[optB88-vdW//r2SCAN+rVV10] clean W(110) surface, HfCl4 adsorbed on a full inhibitor layer of benzenethiol (bound by PhSH → C6H5* + S* + ½ H2; 2.0 per nm²), simulation cell cross-section 1.48 nm² (remark: not checked against measurements): molecular adsorption energy (negative if bound) = -1.23 eV
[ωB97M-V//r2SCAN+rVV10] a-Al2O3 with a surface OH coverage of 7.2 per nm², tetrakis(tert-butoxo)hafnium adsorbed, simulation cell cross-section 2.22 nm² (remark: not checked against measurements; includes a surface proton's move; one patch of a glass that a learned potential made; the slab has a lower form): molecular adsorption energy (negative if bound) = -2.41 eV
[r2SCAN+rVV10] clean Ru(0001) surface, tetrakis(dimethylamido)molybdenum adsorbed, simulation cell cross-section 1.01 nm² (remark: crowded by its periodic images): molecular adsorption energy (negative if bound) = -4.40 eV
[rev-vdW-DF2//r2SCAN+rVV10] a-SiO2 with a surface OH coverage of 4.1 per nm², MoCl5 adsorbed on a full inhibitor layer of butyltrihydroxysilane (bound by Si(nBu)(OH)3 + H* → SiC4H11O2* + H2O; 2.8 per nm²), less one molecule per cell,, simulation cell cross-section 1.45 nm² (remark: not checked against measurements; one patch of a glass that a learned potential made; the slab has a lower form): molecular adsorption energy (negative if bound) = -1.21 eV
[optB88-vdW//r2SCAN+rVV10] a-HfO2 with a surface OH coverage of 6.7 per nm², trimethoxy(propyl)silane adsorbed, simulation cell cross-section 1.19 nm² (remark: not checked against measurements; one patch of a glass that a learned potential made): molecular adsorption energy (negative if bound) = -1.58 eV
[rev-vdW-DF2//r2SCAN+rVV10] bare Mo(110), MoOCl4 adsorbed on a full inhibitor layer of acetic acid (bound by AcOH → C2H3O* + O* + ½ H2; 3.9 per nm²), less one molecule per cell,, 1.54 nm² cell (remark: not checked against measurements): molecular adsorption energy (negative if bound) = -3.05 eV
[optB88-vdW//r2SCAN+rVV10] amorphous Si3N4 surface with 4.3 NH2 nm⁻² and 4.3 NH nm⁻², tetrakis(dimethylamido)molybdenum adsorbed, simulation cell cross-section 1.16 nm² (remark: not checked against measurements; one patch of a glass that a learned potential made; the reference surface relaxed to a lower form; the slab has a lower form): molecular adsorption energy (negative if bound) = -1.03 eV
[HSE06-D3(BJ)//r2SCAN+rVV10] hydroxylated monoclinic ZrO2(-111) with 4.5 bridging OH nm⁻², H2O adsorbed on a full inhibitor layer of butanethiol (bound by BuSH + OH* → C4H9S* + H2O; 3.0 per nm²), simulation cell cross-section 1.33 nm² (remark: r2SCAN+rVV10 missed its lab check on layers' densities and losses): molecular adsorption energy (negative if bound) = -0.87 eV